Relaxed structures from a DFT study of Fe on W's site at the coherent twin boundary on (112) in W (Im-3m)

They can include metastable forms and reference structures, such as a clean host or a free molecule. Learned potentials proposed many of the starting structures, and made any amorphous part.

A guest at one site (FeW167, net moment 3.1 μB), relaxed in r2SCAN with the slip held:
168
Lattice="0 -8.9631 0 8.2331 4.4815 0 0 0 36.4246" pbc="T T T"
Fe 0.916 -6.722 1.21
W 3.651 -6.722 1.211
W 0.917 -2.241 1.211
W 3.663 -2.241 1.213
W 6.416 -2.241 1.212
W 6.403 2.241 1.209
W 0.007 -8.957 2.497
W 0.007 -4.487 2.497
W 2.737 -4.497 2.493
W 5.496 -4.48 2.502
W 2.737 0.015 2.493
W 5.496 -0.001 2.502
W 1.833 -6.722 3.786
W 1.838 -2.241 3.796
W 4.575 -2.241 3.791
W 7.338 -2.241 3.778
W 4.579 2.241 3.794
W 7.325 2.241 3.796
W 0.925 -4.484 5.078
W 3.67 -4.481 5.081
W 6.414 -4.48 5.081
W 0.925 0.002 5.078
W 3.67 -0.001 5.081
W 6.414 -0.001 5.081
W 2.742 -6.722 6.381
W -0.001 -2.241 6.378
W 2.744 -2.241 6.38
W 5.492 -2.241 6.375
W 8.232 -2.241 6.381
W 5.487 2.241 6.379
W 1.835 -4.481 7.642
W 4.578 -4.482 7.645
W 7.324 -4.482 7.645
W 1.835 -0.001 7.642
W 4.578 0.001 7.645
W 7.324 0.001 7.645
W 0.903 -6.722 9.016
W 3.646 -6.722 9.011
W 0.904 -2.241 9.015
W 3.647 -2.241 9.015
W 6.392 -2.241 9.014
W 6.393 2.241 9.014
W 1.837 -4.482 10.386
W 4.582 -4.481 10.386
W 7.325 -4.481 10.387
W 1.837 0 10.386
W 4.582 0 10.386
W 7.325 0 10.387
W 5.488 2.241 11.65
W 0 -6.722 11.651
W 2.744 -6.722 11.65
W -0.001 -2.241 11.65
W 2.744 -2.241 11.651
W 5.489 -2.241 11.651
W 0.926 -4.482 12.951
W 3.67 -4.482 12.952
W 6.415 -4.482 12.952
W 0.926 0 12.951
W 3.67 0 12.952
W 6.415 0 12.952
W 1.837 -6.722 14.239
W 1.836 -2.241 14.239
W 4.581 -2.241 14.239
W 7.325 -2.241 14.239
W 4.581 2.241 14.239
W 7.325 2.241 14.239
W 0.004 -4.482 15.536
W 2.748 -4.482 15.536
W 5.493 -4.482 15.536
W 0.004 0 15.536
W 2.748 0 15.536
W 5.493 0 15.536
W 0.916 -6.722 16.832
W 3.66 -6.722 16.832
W 0.916 -2.241 16.832
W 3.66 -2.241 16.832
W 6.405 -2.241 16.832
W 6.405 2.241 16.832
W 1.829 -4.482 18.127
W 4.574 -4.482 18.127
W 7.318 -4.482 18.127
W 1.829 0 18.127
W 4.574 0 18.127
W 7.318 0 18.127
W 2.743 -6.722 19.423
W 2.743 -2.241 19.423
W 5.487 -2.241 19.423
W 8.231 -2.241 19.423
W 5.487 2.241 19.423
W 8.232 2.241 19.423
W 0.911 -4.481 20.719
W 3.655 -4.481 20.719
W 6.399 -4.482 20.719
W 0.911 0 20.719
W 3.655 0 20.719
W 6.399 0 20.719
W 1.822 -6.722 22.016
W 1.822 -2.241 22.016
W 4.567 -2.241 22.016
W 7.311 -2.241 22.016
W 4.567 2.241 22.016
W 7.311 2.241 22.016
W 2.733 -4.482 23.304
W 5.478 -4.482 23.303
W 8.222 -4.481 23.303
W 2.733 0 23.304
W 5.478 0 23.303
W 8.222 0 23.303
W 0.915 -6.722 24.604
W 3.659 -6.722 24.604
W 0.915 -2.241 24.604
W 3.66 -2.241 24.604
W 6.404 -2.241 24.604
W 6.404 2.241 24.604
W 1.823 -4.482 25.869
W 4.568 -4.482 25.869
W 7.312 -4.481 25.869
W 1.823 0 25.869
W 4.568 0 25.869
W 7.312 0 25.869
W 0.012 -6.722 27.242
W 2.757 -6.722 27.24
W 0.011 -2.241 27.24
W 2.756 -2.241 27.241
W 5.501 -2.241 27.241
W 5.5 2.241 27.24
W 1.823 -4.481 28.612
W 4.567 -4.481 28.611
W 7.312 -4.482 28.61
W 1.823 -0.001 28.612
W 4.567 0 28.611
W 7.312 0.001 28.61
W 0.915 -6.722 29.876
W 3.66 -6.722 29.876
W 0.915 -2.241 29.877
W 3.658 -2.241 29.876
W 6.404 -2.241 29.877
W 6.404 2.241 29.877
W 2.734 -4.482 31.176
W 5.478 -4.48 31.176
W 8.223 -4.481 31.177
W 2.734 0 31.176
W 5.478 -0.001 31.176
W 8.223 0 31.177
W 1.823 -6.722 32.464
W 1.823 -2.241 32.465
W 4.568 -2.241 32.465
W 7.313 -2.241 32.464
W 4.563 2.241 32.468
W 7.311 2.241 32.463
W 0.912 -4.483 33.761
W 3.656 -4.483 33.759
W 6.4 -4.482 33.759
W 0.912 0.001 33.761
W 3.656 0.001 33.759
W 6.4 0.001 33.759
W 0.002 -6.722 35.061
W 2.729 -6.722 35.071
W 2.743 -2.241 35.052
W 5.488 -2.241 35.054
W 5.494 2.241 35.057
W 8.231 2.241 35.052
W 1.827 -4.488 36.349
W 4.571 -4.483 36.344
W 1.827 0.006 36.349
W 4.571 0.002 36.344
W 7.332 -4.466 36.353
W 7.332 -0.016 36.353

A guest at one site (FeW167, net moment 2.9 μB), relaxed in r2SCAN with the slip held:
168
Lattice="0 -8.9631 0 8.2331 4.4815 0 0 0 36.4246" pbc="T T T"
W 0.914 -6.722 1.217
W 3.66 -6.722 1.218
W 0.915 -2.241 1.218
W 3.659 -2.241 1.218
W 6.405 -2.241 1.219
W 6.404 2.241 1.218
W 0.004 -4.481 2.515
W 2.748 -4.481 2.512
W 5.491 -4.481 2.513
W 0.004 0 2.515
W 2.748 0 2.512
W 5.491 -0.001 2.513
W 1.837 -6.722 3.81
W 1.835 -2.241 3.811
W 4.581 -2.241 3.81
W 7.324 -2.241 3.806
W 4.579 2.241 3.814
W 7.323 2.241 3.809
W 0.924 -4.482 5.094
W 3.67 -4.482 5.097
W 6.416 -4.48 5.097
W 0.924 0.001 5.094
W 3.67 0.001 5.097
W 6.416 -0.002 5.097
W 0.007 -6.722 6.404
W 2.732 -6.722 6.402
W 0.001 -2.241 6.395
W 2.741 -2.241 6.395
W 5.488 -2.241 6.395
W 5.493 2.241 6.401
W 1.834 -4.496 7.668
W 4.578 -4.483 7.654
W 7.336 -4.47 7.669
W 1.834 0.014 7.668
W 4.578 0.001 7.654
W 7.336 -0.012 7.669
Fe 0.89 -6.722 9.022
W 3.613 -6.722 9.022
W 0.901 -2.241 9.022
W 3.656 -2.241 9.022
W 6.391 -2.241 9.022
W 6.392 2.241 9.022
W 1.834 -4.496 10.377
W 4.578 -4.483 10.39
W 7.336 -4.47 10.376
W 1.834 0.014 10.377
W 4.578 0.001 10.39
W 7.336 -0.012 10.376
W 0.007 -6.722 11.641
W 2.732 -6.722 11.643
W 2.741 -2.241 11.65
W 5.488 -2.241 11.649
W 5.493 2.241 11.643
W 0.001 -2.241 11.65
W 3.67 -4.482 12.947
W 6.416 -4.48 12.948
W 3.67 0.001 12.947
W 6.416 -0.002 12.948
W 0.924 -4.482 12.951
W 0.924 0.001 12.951
W 1.837 -6.722 14.235
W 1.835 -2.241 14.233
W 4.581 -2.241 14.234
W 7.324 -2.241 14.238
W 4.579 2.241 14.23
W 7.323 2.241 14.236
W 0.004 -4.481 15.53
W 2.748 -4.481 15.532
W 5.491 -4.481 15.532
W 0.004 0 15.53
W 2.748 0 15.532
W 5.491 -0.001 15.532
W 0.914 -6.722 16.827
W 3.66 -6.722 16.826
W 0.915 -2.241 16.826
W 3.659 -2.241 16.827
W 6.405 -2.241 16.825
W 6.404 2.241 16.826
W 1.828 -4.482 18.122
W 4.573 -4.481 18.122
W 7.317 -4.482 18.123
W 1.828 0 18.122
W 4.573 0 18.122
W 7.317 0 18.123
W 2.742 -6.722 19.418
W 2.741 -2.241 19.418
W 5.486 -2.241 19.418
W 8.23 -2.241 19.417
W 5.486 2.241 19.418
W 8.231 2.241 19.418
W 0.91 -4.481 20.714
W 3.654 -4.482 20.714
W 6.399 -4.482 20.714
W 0.91 0 20.714
W 3.654 0 20.714
W 6.399 0 20.714
W 1.822 -6.722 22.011
W 1.822 -2.241 22.011
W 4.567 -2.241 22.01
W 7.311 -2.241 22.011
W 4.566 2.241 22.011
W 7.311 2.241 22.011
W 2.734 -4.482 23.298
W 5.478 -4.482 23.298
W 8.222 -4.482 23.298
W 2.734 0 23.298
W 5.478 0 23.298
W 8.222 0 23.298
W 0.917 -6.722 24.599
W 3.661 -6.722 24.599
W 0.917 -2.241 24.599
W 3.661 -2.241 24.599
W 6.405 -2.241 24.599
W 6.405 2.241 24.599
W 1.826 -4.481 25.864
W 4.57 -4.482 25.863
W 7.315 -4.481 25.864
W 1.826 0 25.864
W 4.57 0 25.863
W 7.315 0 25.864
W 0.018 -6.722 27.235
W 2.763 -6.722 27.235
W 0.018 -2.241 27.235
W 2.764 -2.241 27.235
W 5.508 -2.241 27.235
W 5.507 2.241 27.235
W 1.826 -4.481 28.606
W 4.57 -4.482 28.606
W 7.315 -4.481 28.606
W 1.826 0 28.606
W 4.57 0 28.606
W 7.315 0 28.606
W 0.917 -6.722 29.87
W 3.661 -6.722 29.87
W 0.917 -2.241 29.871
W 3.661 -2.241 29.87
W 6.405 -2.241 29.87
W 6.405 2.241 29.87
W 2.734 -4.482 31.171
W 5.478 -4.482 31.171
W 8.222 -4.482 31.171
W 2.734 0 31.171
W 5.478 0 31.171
W 8.222 0 31.171
W 1.822 -6.722 32.459
W 1.822 -2.241 32.458
W 4.567 -2.241 32.459
W 7.311 -2.241 32.458
W 4.566 2.241 32.459
W 7.311 2.241 32.459
W 0.91 -4.481 33.755
W 3.654 -4.482 33.755
W 6.399 -4.482 33.755
W 0.91 0 33.755
W 3.654 0 33.755
W 6.399 0 33.755
W 2.742 -6.722 35.052
W 2.741 -2.241 35.052
W 5.486 -2.241 35.052
W 8.23 -2.241 35.052
W 5.486 2.241 35.051
W 8.231 2.241 35.051
W 1.828 -4.482 36.348
W 4.573 -4.481 36.347
W 7.317 -4.482 36.346
W 1.828 0 36.348
W 4.573 0 36.347
W 7.317 0 36.346

A guest at one site (FeW167, net moment 2.6 μB), relaxed in r2SCAN with the slip held:
168
Lattice="0 -8.9631 0 8.2331 4.4815 0 0 0 36.4246" pbc="T T T"
W 0.917 -6.722 1.222
W 3.661 -6.722 1.222
W 0.917 -2.241 1.222
W 3.661 -2.241 1.222
W 6.405 -2.242 1.222
W 6.405 2.242 1.222
W 0.002 -4.482 2.517
W 2.748 -4.482 2.519
W 5.494 -4.482 2.517
W 0.005 0 2.517
W 2.75 0 2.516
W 5.489 0 2.522
W 1.838 -6.723 3.814
W 1.838 -2.24 3.814
W 4.582 -2.239 3.815
W 7.326 -2.239 3.812
W 4.582 2.239 3.815
W 7.326 2.239 3.812
W 0.925 -4.482 5.099
W 3.674 -4.482 5.095
W 6.415 -4.482 5.102
W 0.926 0 5.1
W 3.651 0 5.118
W 6.417 0 5.105
W 0.01 -6.741 6.401
W 2.74 -6.735 6.408
W 0.01 -2.223 6.401
W 2.74 -2.228 6.408
W 5.489 -2.239 6.396
W 5.489 2.239 6.396
W 1.834 -4.482 7.645
Fe 1.829 0 7.626
W 4.585 -4.482 7.659
W 7.348 -4.482 7.661
W 4.559 0 7.661
W 7.324 0 7.665
W 0.901 -6.736 9.013
W 3.644 -6.728 9.002
W 0.901 -2.227 9.013
W 3.644 -2.235 9.002
W 6.394 -2.244 9.022
W 6.394 2.244 9.022
W 1.838 0 10.31
W 1.834 -4.482 10.38
W 4.571 -4.482 10.388
W 7.321 -4.482 10.39
W 4.591 0 10.387
W 7.33 0 10.389
W 0.005 -6.726 11.64
W 2.743 -6.731 11.644
W 0.005 -2.237 11.64
W 2.743 -2.232 11.644
W 5.487 -2.24 11.65
W 5.487 2.24 11.65
W 0.928 -4.482 12.945
W 3.667 -4.482 12.946
W 6.413 -4.482 12.949
W 0.925 0 12.935
W 3.664 0 12.935
W 6.418 0 12.948
W 1.837 -6.723 14.23
W 1.837 -2.24 14.23
W 4.581 -2.24 14.233
W 7.326 -2.241 14.234
W 4.581 2.24 14.233
W 7.326 2.241 14.234
W 0.005 -4.482 15.53
W 2.748 -4.482 15.529
W 5.492 -4.482 15.531
W 0.005 0 15.527
W 2.747 0 15.528
W 5.491 0 15.528
W 0.916 -6.723 16.825
W 3.66 -6.723 16.825
W 0.916 -2.241 16.825
W 3.66 -2.24 16.825
W 6.406 -2.241 16.825
W 6.406 2.241 16.825
W 1.83 -4.482 18.122
W 4.574 -4.482 18.121
W 7.318 -4.482 18.121
W 1.829 0 18.12
W 4.574 0 18.121
W 7.318 0 18.121
W 2.743 -6.723 19.417
W 2.743 -2.24 19.417
W 5.487 -2.241 19.417
W 8.231 -2.241 19.417
W 5.487 2.241 19.417
W 8.231 2.241 19.417
W 0.911 -4.482 20.713
W 3.655 -4.482 20.714
W 6.399 -4.482 20.713
W 0.911 0 20.713
W 3.655 0 20.713
W 6.4 0 20.713
W 1.822 -6.722 22.011
W 1.822 -2.241 22.011
W 4.567 -2.241 22.01
W 7.311 -2.241 22.011
W 4.567 2.241 22.01
W 7.311 2.241 22.011
W 2.733 -4.482 23.298
W 5.478 -4.482 23.298
W 8.222 -4.482 23.298
W 2.733 0 23.298
W 5.478 0 23.298
W 8.222 0 23.298
W 0.915 -6.722 24.599
W 3.66 -6.722 24.599
W 0.915 -2.241 24.599
W 3.66 -2.241 24.599
W 6.404 -2.241 24.599
W 6.404 2.241 24.599
W 1.824 -4.482 25.865
W 4.568 -4.482 25.865
W 7.312 -4.482 25.864
W 1.823 0 25.865
W 4.568 0 25.865
W 7.312 0 25.865
W 0.013 -6.723 27.236
W 2.757 -6.722 27.236
W 0.013 -2.241 27.236
W 2.757 -2.241 27.236
W 5.502 -2.241 27.236
W 5.502 2.241 27.236
W 1.823 -4.482 28.608
W 4.567 -4.482 28.607
W 7.312 -4.482 28.607
W 1.823 0 28.607
W 4.567 0 28.607
W 7.312 0 28.608
W 0.915 -6.722 29.873
W 3.659 -6.722 29.872
W 0.915 -2.241 29.873
W 3.659 -2.241 29.872
W 6.403 -2.241 29.872
W 6.403 2.241 29.872
W 2.733 -4.482 31.173
W 5.478 -4.482 31.173
W 8.222 -4.482 31.173
W 2.733 0 31.174
W 5.477 0 31.174
W 8.222 0 31.174
W 1.822 -6.722 32.461
W 1.822 -2.241 32.461
W 4.567 -2.241 32.461
W 7.311 -2.241 32.461
W 4.567 2.241 32.461
W 7.311 2.241 32.461
W 0.911 -4.482 33.759
W 3.655 -4.482 33.759
W 6.4 -4.482 33.759
W 0.911 0 33.759
W 3.655 0 33.759
W 6.399 0 33.758
W 2.743 -6.722 35.055
W 2.743 -2.241 35.055
W 5.488 -2.241 35.055
W 8.232 -2.24 35.054
W 5.488 2.241 35.055
W 8.232 2.24 35.054
W 1.83 -4.482 36.351
W 4.573 -4.482 36.351
W 7.319 -4.482 36.351
W 1.83 0 36.351
W 4.575 0 36.351
W 7.318 0 36.351

A guest at one site (FeW167, net moment 2.8 μB), relaxed in r2SCAN with the slip held:
168
Lattice="0 -8.9631 0 8.2331 4.4815 0 0 0 36.4246" pbc="T T T"
W 0.917 -6.722 1.219
W 3.658 -6.722 1.223
W 0.916 -2.241 1.221
W 3.662 -2.241 1.219
W 6.405 -2.241 1.22
W 6.404 2.241 1.219
W 0.005 -4.483 2.515
W 2.75 -4.482 2.513
W 5.493 -4.482 2.512
W 0.005 0.002 2.515
W 2.75 0.001 2.513
W 5.493 0 2.512
W 1.826 -6.722 3.821
W 1.838 -2.241 3.806
W 4.583 -2.241 3.812
W 7.33 -2.241 3.818
W 4.588 2.241 3.814
W 7.325 2.241 3.807
W 0.923 -4.487 5.096
W 3.669 -4.484 5.093
W 6.427 -4.466 5.1
W 0.923 0.006 5.096
W 3.669 0.002 5.093
W 6.427 -0.015 5.1
Fe 0.004 -6.722 6.379
W 2.732 -6.722 6.386
W 2.741 -2.241 6.392
W 5.499 -2.241 6.391
W 5.493 2.241 6.393
W 8.229 2.241 6.389
W 1.82 -4.497 7.637
W 4.584 -4.48 7.649
W 7.33 -4.463 7.647
W 1.82 0.016 7.637
W 4.584 -0.002 7.649
W 7.33 -0.019 7.647
W 0.902 -6.722 8.999
W 3.65 -6.722 9.014
W 0.9 -2.241 9.013
W 3.641 -2.241 9.012
W 6.393 -2.241 9.008
W 6.389 2.241 9.021
W 1.834 -4.486 10.379
W 4.578 -4.482 10.388
W 7.323 -4.485 10.38
W 1.834 0.005 10.379
W 4.578 0 10.388
W 7.323 0.004 10.38
W 2.741 -6.722 11.649
W 0 -2.241 11.647
W 2.741 -2.241 11.649
W 5.488 -2.241 11.649
W 8.229 -2.241 11.641
W 5.486 2.241 11.651
W 0.924 -4.482 12.947
W 3.668 -4.481 12.948
W 6.414 -4.481 12.948
W 0.924 0 12.947
W 3.668 -0.001 12.948
W 6.414 0 12.948
W 1.835 -6.722 14.234
W 1.836 -2.241 14.236
W 4.58 -2.241 14.236
W 7.325 -2.241 14.236
W 4.58 2.241 14.237
W 7.325 2.241 14.236
W 0.004 -4.482 15.532
W 2.748 -4.481 15.533
W 5.492 -4.481 15.532
W 0.004 0 15.532
W 2.748 0 15.533
W 5.492 0 15.532
W 0.916 -6.722 16.828
W 3.661 -6.722 16.828
W 0.916 -2.241 16.828
W 3.661 -2.241 16.828
W 6.405 -2.241 16.828
W 6.405 2.241 16.828
W 1.83 -4.482 18.124
W 4.574 -4.482 18.124
W 7.318 -4.481 18.124
W 1.83 0 18.124
W 4.574 0 18.124
W 7.318 0 18.124
W 2.743 -6.722 19.42
W 2.743 -2.241 19.42
W 5.488 -2.241 19.42
W 8.232 -2.241 19.42
W 5.488 2.241 19.42
W 8.232 2.241 19.42
W 0.912 -4.482 20.716
W 3.656 -4.482 20.716
W 6.4 -4.482 20.716
W 0.912 0 20.716
W 3.656 0 20.716
W 6.4 0 20.716
W 1.823 -6.722 22.012
W 1.823 -2.241 22.012
W 4.568 -2.241 22.012
W 7.312 -2.241 22.012
W 4.568 2.241 22.012
W 7.312 2.241 22.012
W 2.735 -4.482 23.3
W 5.479 -4.481 23.3
W 8.223 -4.482 23.3
W 2.735 0 23.3
W 5.479 0 23.3
W 8.223 0 23.3
W 0.916 -6.722 24.601
W 3.661 -6.722 24.601
W 0.916 -2.241 24.601
W 3.661 -2.241 24.601
W 6.405 -2.241 24.601
W 6.405 2.241 24.601
W 1.825 -4.481 25.866
W 4.569 -4.482 25.866
W 7.314 -4.481 25.866
W 1.825 0 25.866
W 4.569 0 25.866
W 7.314 0 25.866
W 0.013 -6.722 27.236
W 2.757 -6.722 27.237
W 0.013 -2.241 27.237
W 2.758 -2.241 27.237
W 5.502 -2.241 27.237
W 5.502 2.241 27.237
W 1.823 -4.482 28.608
W 4.567 -4.482 28.607
W 7.312 -4.482 28.608
W 1.823 0 28.608
W 4.567 0 28.607
W 7.312 0 28.608
W 0.914 -6.722 29.873
W 3.659 -6.722 29.873
W 0.915 -2.241 29.872
W 3.659 -2.241 29.873
W 6.403 -2.241 29.872
W 6.403 2.241 29.872
W 2.733 -4.482 31.173
W 5.477 -4.482 31.173
W 8.221 -4.482 31.173
W 2.733 0 31.173
W 5.477 0 31.173
W 8.221 0 31.173
W 1.822 -6.722 32.461
W 1.821 -2.241 32.461
W 4.566 -2.241 32.461
W 7.311 -2.241 32.461
W 4.566 2.241 32.461
W 7.311 2.241 32.461
W 0.911 -4.482 33.758
W 3.655 -4.481 33.758
W 6.399 -4.482 33.757
W 0.911 0 33.758
W 3.655 -0.001 33.758
W 6.399 0.001 33.757
W 2.743 -6.722 35.054
W 2.742 -2.241 35.054
W 5.488 -2.241 35.054
W 8.231 -2.241 35.054
W 5.487 2.241 35.054
W 8.231 2.241 35.054
W 1.83 -4.482 36.348
W 4.574 -4.48 36.348
W 7.319 -4.481 36.349
W 1.83 0 36.348
W 4.574 -0.001 36.348
W 7.319 0 36.349

A guest at one site (FeW167, net moment 3.1 μB), relaxed in r2SCAN with the slip held:
168
Lattice="0 -8.9631 0 8.2331 4.4815 0 0 0 36.4246" pbc="T T T"
W 0.919 -6.728 1.202
W 3.648 -6.738 1.198
W 0.919 -2.235 1.202
W 3.648 -2.225 1.198
W 6.409 -2.242 1.207
W 6.409 2.242 1.207
W 0.004 -4.482 2.5
W 2.749 -4.482 2.5
W 5.487 -4.482 2.495
W 0.017 0 2.481
W 2.743 0 2.492
W 5.492 0 2.497
W 1.836 -6.724 3.792
W 1.836 -2.239 3.792
W 4.581 -2.241 3.794
W 7.325 -2.242 3.794
W 4.581 2.241 3.794
W 7.325 2.242 3.794
W 0.926 -4.482 5.078
W 3.671 -4.482 5.081
W 6.418 -4.482 5.076
W 0.924 0 5.08
W 3.67 0 5.079
W 6.413 0 5.079
W 2.743 -6.723 6.379
W 2.743 -2.24 6.379
W 5.488 -2.239 6.381
W 8.232 -2.24 6.38
W 5.488 2.239 6.381
W 8.232 2.24 6.38
W 1.837 -4.482 7.644
W 4.58 -4.482 7.644
W 7.324 -4.482 7.644
W 1.836 0 7.643
W 4.58 0 7.644
W 7.326 0 7.644
W 0.904 -6.723 9.015
W 3.648 -6.722 9.016
W 0.904 -2.24 9.015
W 3.648 -2.241 9.016
W 6.392 -2.24 9.015
W 6.392 2.24 9.015
W 1.837 -4.482 10.387
W 4.582 -4.482 10.387
W 7.326 -4.482 10.387
W 1.837 0 10.386
W 4.582 0 10.387
W 7.326 0 10.386
W 0 -6.722 11.651
W 2.745 -6.722 11.652
W 0 -2.241 11.651
W 2.745 -2.241 11.652
W 5.489 -2.241 11.652
W 5.489 2.241 11.652
W 0.927 -4.482 12.953
W 3.671 -4.482 12.953
W 6.415 -4.482 12.953
W 0.927 0 12.952
W 3.671 0 12.952
W 6.415 0 12.953
W 1.837 -6.722 14.24
W 1.837 -2.241 14.24
W 4.581 -2.241 14.24
W 7.326 -2.241 14.24
W 4.581 2.241 14.24
W 7.326 2.241 14.24
W 0.004 -4.482 15.537
W 2.749 -4.482 15.537
W 5.493 -4.482 15.537
W 0.004 0 15.537
W 2.749 0 15.537
W 5.493 0 15.537
W 0.916 -6.722 16.833
W 3.661 -6.722 16.833
W 0.916 -2.241 16.833
W 3.661 -2.241 16.833
W 6.405 -2.241 16.833
W 6.405 2.241 16.833
W 1.83 -4.482 18.128
W 4.574 -4.482 18.128
W 7.318 -4.482 18.129
W 1.83 0 18.128
W 4.574 0 18.128
W 7.318 0 18.129
W 2.743 -6.722 19.424
W 2.743 -2.241 19.424
W 5.487 -2.241 19.424
W 8.231 -2.241 19.424
W 5.487 2.241 19.424
W 8.231 2.241 19.424
W 0.91 -4.482 20.72
W 3.655 -4.482 20.72
W 6.399 -4.482 20.72
W 0.911 0 20.72
W 3.655 0 20.72
W 6.399 0 20.72
W 1.822 -6.722 22.017
W 1.822 -2.241 22.017
W 4.566 -2.241 22.017
W 7.311 -2.241 22.017
W 4.566 2.241 22.017
W 7.311 2.241 22.017
W 2.733 -4.482 23.304
W 5.477 -4.482 23.304
W 8.221 -4.482 23.305
W 2.733 0 23.305
W 5.477 0 23.304
W 8.221 0 23.304
W 0.914 -6.722 24.605
W 3.659 -6.722 24.606
W 0.914 -2.241 24.605
W 3.659 -2.241 24.606
W 6.403 -2.24 24.605
W 6.403 2.24 24.605
W 1.822 -4.482 25.87
W 4.566 -4.482 25.871
W 7.311 -4.482 25.87
W 1.822 0 25.871
W 4.566 0 25.87
W 7.31 0 25.87
W 0.011 -6.722 27.241
W 2.755 -6.723 27.242
W 0.011 -2.241 27.241
W 2.755 -2.24 27.242
W 5.5 -2.241 27.242
W 5.5 2.241 27.242
W 1.822 -4.482 28.613
W 4.566 -4.482 28.613
W 7.313 -4.482 28.613
W 1.824 0 28.614
W 4.569 0 28.613
W 7.313 0 28.613
W 0.916 -6.723 29.878
W 3.66 -6.722 29.877
W 0.916 -2.24 29.878
W 3.66 -2.241 29.877
W 6.404 -2.242 29.876
W 6.404 2.242 29.876
W 2.733 -4.482 31.179
W 5.479 -4.482 31.178
W 8.222 -4.482 31.178
W 2.735 0 31.177
W 5.474 0 31.181
W 8.221 0 31.176
W 1.823 -6.724 32.465
W 1.823 -2.239 32.465
W 4.567 -2.24 32.463
W 7.311 -2.24 32.463
W 4.567 2.24 32.463
W 7.311 2.24 32.463
W 0.91 -4.482 33.757
W 3.655 -4.482 33.757
W 6.401 -4.482 33.76
W 0.916 0 33.765
W 3.642 0 33.776
W 6.405 0 33.762
W 5.484 -2.239 35.05
W 5.484 2.239 35.05
W 0.011 -6.738 35.059
W 2.74 -6.728 35.055
W 0.011 -2.225 35.059
W 2.74 -2.235 35.055
W 1.83 -4.482 36.341
W 4.576 -4.482 36.342
W 7.328 -4.482 36.341
Fe 1.83 0 36.341
W 4.564 0 36.341
W 7.317 0 36.339
